bare CoSi2(111), ending in a Si-Co-Si trilayer, surface Si atom (bonded to 3 Co and 2 Si, and to N of the adsorbate; level with the adsorbate-free surface's top heavy atom) beside reacted SiH(NMe2)3 (split into C6H18N3Si (on Co and Si) and H (on Co)), coverage 0.91 per nm² by r2SCAN+rVV10 (remark: other products may be lower) → length of the shortest silicon–cobalt bond 2.26 Å, longest Si–Co bond 2.29 Å, minimum Si–Si bond length 2.59 Å, longest Si–Si bond length 2.61 Å, Si–N bond length to the adsorbate 2.01 Å